Calculated properties

At the rev-vdW-DF2 level, SiH3Cl adsorbed on Si-terminated PtSi(011) (axes b < a < c) precovered with 3.8 CH3 per nm² (cell cross-section 1.58 nm^2) shows a Si–H bond length in the adsorbate of 1.49 Å and a Si–Cl bond length in the adsorbate of 2.07 Å.